First-principles data

Crystal & Space group & System & Theory & Remark & Result \\
\hline
HfGeSi₄N₈ & P1 & - & PET-OMat-S (machine-learned potential) & - & polycrystalline shear wave velocity 4.121 km s⁻¹; Debye characteristic temperature from elastic data 616.9 K \\
Co₂AlO₄ spinel & - & - & DFT-PBEsol & - & volume 9.7 A^3/atom \\
NiFe & P4/mmm & (110) surface, 3.4 Å film & DFT-PBEsol & - & density of states N(E) averaged over approximately EF ± 0.2 eV 1.364 states/eV per atom; spin polarisation near the Fermi level -68.01 %; highest spin magnetic moment among all atomic sites 2.819 Bohr magnetons \\
Mg₃NP & Pnma & neutral hydrogen interstitial, 40-atom cell, from the pure elements & DFT-r2SCAN & doubtful: it includes the strain energy of another functional's geometry & E_form 1.72 eV \\
Mg2Sn & P-62m & - & DFT (LDA) & - & lattice parameter along the a axis 5.606 Å; c-axis lattice parameter 4.916 Å \\
Hf₂ZrTiN₄Br₄ & Fmm2 & ultrathin sheet, 1 layer & rev-vdW-DF2 & doubtful: it includes the strain energy of another functional's geometry & E_f -1.84 eV atom⁻¹ \\
SiGe5N8 & I-4 & neutral Si-on-Ge antisite (site 1 of 2), 28-atom cell & PBE+D3 & - & theoretical largest spacing between adjacent energy levels near the Fermi level 2.176 eV; theoretical HOMO-LUMO gap 2.176 eV \\
ZrMoN₂ & P6̄m2 & (112̄0) facet, 5.5 Å film & SevenNet-0 (machine-learned potential) & - & surface energy 0.63 J/m² \\
Sn3Si7 & R3m & As substituting for Si (site 7 of 7), 14.3% As & rVV10 & - & density of states N(E) averaged over approximately EF ± 0.4 eV 0.149 states/eV per atom \\
TiO2 & Pnma & (001) surface, 18.0 Å film & DFT-r2SCAN & - & average nearest-neighbor distance 1.838 Å; distance between the top and bottom atomic planes of the slab 16.84 Å; minimum distance between any two atoms 1.778 Å \\
MgS & P6₃mc & (101̄0) facet, 3.5 Å film & PBE0@PBE & - & electron affinity χ 2.00 eV \\
InGaAl₁₀As₁₂ & Amm2 & - & DFT-PBEsol & - & directionally averaged hole effective mass (harmonic mean) 0.224 m₀; isotropic shear modulus μ (Hill approximation) 38.64 GPa; Young's modulus E in the Hill approximation 98.03 GPa; highest Γ-point phonon frequency of the simulation cell 376.4 1/cm; mixing energy relative to GaAl₅As₆ and InAl₅As₆ in the Pmm2 structure 0.554 meV atom⁻¹; Voigt-Reuss-Hill Poisson ratio ν_VRH 0.269 \\